{"formula": "InTa7O19", "sg": "P-6c2, #188", "xc": "r2SCAN", "static k value": 49.0}